Computed values

Formula	Space group	Theory	Interband part of Im ε(ω) at a photon energy of 0.5 eV	Interband part of Im ε(ω) at a photon energy of 0.75 eV	Interband part of Im ε(ω) at a photon energy of 1 eV	Interband part of Im ε(ω) at a photon energy of 1.25 eV	Interband part of Im ε(ω) at a photon energy of 1.5 eV	Interband part of Im ε(ω) at a photon energy of 2 eV
tetragonal Ir2NbGa	I4/mmm	r2SCAN meta-GGA	31	30	26	25	26	23
trigonal Ca2IrZn6	P-3m1	r2SCAN meta-GGA	96	67	43	33	28	18